Simulation summary

Calculations on a H interstitial defect neighboring Mg at the Zr position in monoclinic zirconia [P21/c] (ground-state structure at each charge state q) with DD-r2SCAN (remark: the pair may not be bound; not checked against measurements) yield a transition level above valence band (-1/-3) of 5.01 eV, a pressure coefficient of the transition level's height above the valence band (-1/-3) of 22 meV/GPa and a pressure coefficient of the transition level's depth below the conduction band (-1/-3) of -20 meV/GPa. With r2SCAN + transition-state theory with a kT/h prefactor, we obtain for a silicon dangling bond back-bonded to three carbon atoms near the interface of SiO2 with the (11-20) face of 4H-SiC (0.8 Å into the 4H-SiC from interface 2, total charge +1, reaction: Si-H + H in a bond of the channel → bare Si + H2) (remark: one path at one site in one model; an end point may not be fully relaxed; a higher saddle may be missing; more than one step, with one saddle converged; the same calculation in HSE06 missed its lab check) a log10 of the zero-point-corrected reverse rate per second (at 125 °C) of -1.9 and a log10 of the zero-point-corrected reverse rate per second (at 400 °C) of 4.4.